DFT results

5-layer stack of MoS2 in AbA BcB CaC BcB CbC stacking, stacking notation starts at the bottom, capitals mark anions by r²SCAN+rVV10 (remark: not checked against measurements) -> EC(K) − E_vac,top -4.438 eV, contribution of layer 1 from the bottom to the conduction band minimum 100 %, contribution of layer 2 from the bottom to the conduction band minimum 0.00 %, contribution of layer 3 from the bottom to the conduction band minimum 0.00 %, contribution of layer 4 from the bottom to the conduction band minimum 0.00 %, contribution of layer 5 from the bottom to the conduction band minimum 0.00 %
5-layer stack of WSe2 in AbA BcB CbC BaB AcA stacking, stacking notation starts at the bottom, capitals mark anions by HSE06 on r²SCAN+rVV10 geometries (remark: not checked against measurements) -> E_CBM at wave vector 0.53 × ΓK w.r.t. the vacuum above the top surface -3.692 eV, contribution of layer 1 from the bottom to the conduction band minimum 15 %, contribution of layer 2 from the bottom to the conduction band minimum 34 %, contribution of layer 3 from the bottom to the conduction band minimum 35 %, contribution of layer 4 from the bottom to the conduction band minimum 14 %, contribution of layer 5 from the bottom to the conduction band minimum 3 %
a 5-layer stack of BN in Ab Ca Ab Ca Ac stacking, sites lettered from the bottom, anions in capitals by HSE06 on r²SCAN+rVV10 geometries (remark: not checked against measurements) -> CBM energy at the M point referenced to the top-surface vacuum level -0.976 eV, contribution of layer 1 from the bottom to the conduction band minimum 6 %, contribution of layer 2 from the bottom to the conduction band minimum 17 %, contribution of layer 3 from the bottom to the conduction band minimum 45 %, contribution of layer 4 from the bottom to the conduction band minimum 25 %, contribution of layer 5 from the bottom to the conduction band minimum 8 %
AbA BcB AbA BaB AcA polytype of 5-layer WS2, stacking notation starts at the bottom, capitals mark anions by r²SCAN+rVV10 (remark: not checked against measurements) -> E_CBM at wave vector 0.53 × ΓK w.r.t. the vacuum above the top surface -4.115 eV, contribution of layer 1 from the bottom to the conduction band minimum 6 %, contribution of layer 2 from the bottom to the conduction band minimum 15 %, contribution of layer 3 from the bottom to the conduction band minimum 38 %, contribution of layer 4 from the bottom to the conduction band minimum 33 %, contribution of layer 5 from the bottom to the conduction band minimum 8 %